With DFT (PBEsol), we obtain for the tetragonal InAl5 (110) surface (P4/mmm) (slab thickness = 4.2 Å) an electron work function of 4.34 eV.
Calculations on the tetragonal SrIn8 (100) surface (I4/mmm) (slab thickness = 4.9 Å) with hybrid DFT (HSE06) yield an electron work function of 4.15 eV.
Calculations on the hexagonal YScIr (10-10) surface (P-62m) (slab thickness = 12.2 Å) with DFT (r2SCAN) yield an electron work function of 2.92 eV.
Calculations on a (100) film of CaLa2Pd (about 11 Å thick (on the ordered crystal's own axes), with Ba for the outermost Ca) with DFT (PBEsol) yield an electron work function of 2.54 eV.
Calculations on the tetragonal BaScAs (101) surface (P4/nmm) (slab thickness = 15.9 Å) with HISS yield an electron work function of 2.32 eV.
With SOGGA, we obtain for the hexagonal Y6PdBi2 (10-10) surface (P-62m) (slab thickness = 14.5 Å) an electron work function of 3.04 eV.
Calculations on a (001) film of Mo2Pd3 (slab thickness ca. 10 Å, Miller indices {100} in the underlying cubic lattice, Ag substitution at the outermost Pd positions) with DFT (PBEsol) yield an electron work function of 4.31 eV.
Calculations on a sheet of NbW2S4Te2 (Cm) (1 layer) with hybrid DFT (HSE06) yield an electron work function of 5.55 eV.